DFT results

The etch step (*O)SiF3 + H2O(g) → *OH + SiF3(OH)(g) (H2O breaking the last Si-O back bond; once the site has reacted with 2 HF) on a-SiO₂ (1.4 free OH nm⁻²) (at the Si that starts bonded to F at 1.56, F at 1.57, F at 1.58 and O at 1.59 Å, whose 1.59 Å bond breaks, 1.45 nm² cell) was studied in transition-state theory on rev-vdW-DF2//r2SCAN+rVV10 (remark: r2SCAN+rVV10 missed its lab check on barriers; a higher saddle may lie on the way; one patch of a glass that a learned potential made; one site of one small amorphous model; the surface is metastable, as it has a lower form), where its decadic logarithm of the barrier-crossing frequency per vacant site in s⁻¹ from the gas at 1 Torr and 25 °C equals -5.2, its decadic logarithm of the barrier-crossing frequency per vacant site in s⁻¹ from the gas at 1 Torr and 250 °C equals -2.4, its decadic logarithm of the barrier-crossing frequency per vacant site in s⁻¹ from the gas at 1 Torr and 600 °C equals -0.8, its log₁₀ of the surface reaction rate constant k (s⁻¹) from the adsorbed state at 25 °C equals -2.8, its log₁₀ of the surface reaction rate constant k (s⁻¹) from the adsorbed state at 250 °C equals 3.4 and its log₁₀ of the surface reaction rate constant k (s⁻¹) from the adsorbed state at 600 °C equals 6.6. Within DFT-r2SCAN, an O atom (bonded to 2 Ga and 1 Zn; 2.95 Å from the defect) at an O vacancy with one H 4.1 Å away (charge +1; as H on metal; the missing O was bonded to 2 Ga and 1 Zn; the metals nearest to the vacant site are Zn at 2.0 Å, Ga at 2.5 Å, Ga at 3.3 Å, In at 3.6 Å and In at 3.7 Å) in InGaZnO₄ in a low-density amorphous state at 4.75 g/cm³ (remark: not checked against measurements; a learned potential made the glass; includes a lasting rearrangement of the glass; without the cell's charged background, about 0.2 eV higher per unit of positive charge; with the core hole its sign may differ) is found to have an O 1s binding energy shift in the initial-state approximation, relative to the O mean in the pristine film of 0.11 eV and an initial-state O 1s core-level binding energy shift relative to the same atom in the defect-free structure of -0.15 eV. Within DFT-HSE06, an added Cl atom (bonded to 1 Ge at 2.22 Å and 1 Hf at 3.03 Å with an angle of 125°; 1.2 Å into the amorphous HfO2 from the interface) at a Ge dangling bond (backed by three Ge) with added Cl (charge 0; 0.2 Å into the amorphous HfO2 from the interface) in a stack of HfO2 on Ge(001) (remark: one small model of the interface; includes a wider rearrangement of the stack) is found to have an IAO partial charge on Cl in the ground state of -0.22 e. Within LC-ωPBE-D3(BJ)/SMD//B3LYP-D4, Ge-Si bond breaking by acid hydrolysis (H₃O⁺, aqueous) in the GeH(SiH₃)₂-SiH₃ cluster model of SiGe (3 further explicit waters, etchant at 1 mol/L, direct path with no adduct) (remark: this method missed its lab check; ωB97M-V's barriers for Ge and SiGe are far above those from measured etch rates) is found to have a ΔG‡ at 25 °C (maximum rise in G from the reactants or any prior minimum) of 213.6 kJ/mol and a log10(k_Eyring/s⁻¹) per bond at 25 °C with 1 mol/L etchant of -24.6. Within rev-vdW-DF2, the reaction Ru(cymene)(tmm)* + O* → Ru(cyclo[C(C(CH3)2)CHCHC(CH3)CHCH])(tmm)* + OH* on Ru(0001) precovered with 5.0 O per nm² (1.59 nm² cell, cymene: p-cymene, tmm: trimethylenemethane) (remark: this method missed its lab check on clean surfaces' barriers; the clean surface's cell may differ in width; the clean surface's value is doubtful) is found to have a TS energy shift, covered minus clean surface, gas-referenced of 0.93 eV. An O atom (bonded to 1 Ga and 2 Zn; 3.81 Å from the defect) at an O vacancy (charge +2; the missing O was bonded to 1 Ga and 2 Zn; nearest metals Zn at 1.8 Å, Ga at 1.9 Å, Zn at 2.2 Å, Ga at 3.1 Å and Zn at 3.4 Å) in non-crystalline Ga-Zn oxide of metal composition Ga:Zn = 1:2 was studied in DFT-r2SCAN (remark: not checked against measurements; a learned potential made the glass; includes a lasting rearrangement of the glass; without the cell's charged background, about 0.2 eV higher per unit of positive charge; with the core hole its sign may differ), where its O 1s binding energy shift in the initial-state approximation, relative to the O mean in the pristine film equals -0.10 eV and its initial-state O 1s core-level binding energy shift relative to the same atom in the defect-free structure equals -0.20 eV. Within DFT-HSE06, Sb at a substitutional site neighboring C at an interstitial site in diamond cubic silicon (Fd3̄m) (in its lowest form at each charge) (remark: a charge isn't stable at this strain) is found to have a formation energy shift for q = -1 at EF = EV under +2% in-plane biaxial strain on (001), energetically preferred orientation of -626 meV. Within DFT (LDA), wurtzite ZnO co-doped with Na (16.7% of cation sites) and Y (16.7% of cation sites) (stress-free, one quasi-random Zn32Na8Y8O48 cell, single domain) (remark: the same calculation in r2SCAN+rVV10 missed its lab check; uncertain, as one strain is very soft; functionals disagree widely) is found to have a piezoelectric modulus d33 of 23.0 pm/V. Within HSE06 on r2SCAN+rVV10 geometries, a vertical stack of monolayer HfS₂ (top) and polar monolayer CuBiP₂S₆ (bottom) (√3×√3 on 1×1 cells, rotated by 30°, the polar layer strained to fit, the polar layer's dipole towards HfS2, which lies on its side with the Cu) (remark: not checked against measurements) is found to have a valence band maximum relative to the vacuum above (at 0.47 of the way from Γ to M in the supercell's folded zone) of -6.422 eV, a fraction of the VBM state localized on layer 1 from the bottom of 98 %, a fraction of the VBM state localized on layer 2 from the bottom of 2 %, a conduction band minimum relative to the vacuum above, at M in the supercell's folded zone of -4.941 eV, a layer-resolved CBM weight (layer 1, numbered bottom to top) of 1 % and a layer-resolved CBM weight (layer 2, numbered bottom to top) of 99 %. the SiH₂N(CH₃)₂–H bond-breaking step SiH₃N(CH₃)₂* → SiH₂N(CH₃)₂* + H* on Si-terminated CoSi₂(111) with 3.4 acac nm⁻² preadsorbed (1.49 nm² cell, acac: acetylacetonate) was studied in rev-vdW-DF2 (remark: the layer has a lower arrangement that the search missed; the surface itself rearranges; counts from the reactant's rearranged layer; the top may be too high, as its layer is in a higher form than the reactant's), where its Si-H bond length in the transition state (breaking bond) equals 2.81 Å, its magnitude of the imaginary frequency at the transition state in the rigid-slab approximation equals 742 cm^-1, its q_Bader(ads) at the TS equals -0.58 e and its change in forward activation energy on including zero-point energy equals 0.01 eV. Within DD-PBE0 on HSE06 geometries, a Be atom occupying a Si lattice site in zinc-blende silicon carbide (3C polytype, charge 0, spin 1, about C2v symmetry, nucleus: C with 1 Be at 1.79 Å and 3 Si at 1.86 to 1.87 Å, 3.16 Å from the atom with the most spin, mean of 2 alike) is found to have an isotropic HFCC for ¹³C of 9.23 MHz, an anisotropic ¹³C HFC A_aniso (A∥ = A_iso + 2A_aniso) of 5.02 MHz and a net spin within the atom's Voronoi cell of 0.125 electrons. Mo(321) precovered with 10.8 O per nm², with adsorbed Mo(N(CH₃)₂)4 (1.67 nm² cell) was studied in RPBE//rev-vdW-DF2 (remark: the same calculation in rev-vdW-DF2 missed its lab check on clean surfaces; the layer rearranges into a higher form than its reference, and a lower one may exist), where its ΔE_ads (negative for stable adsorption) equals 0.09 eV.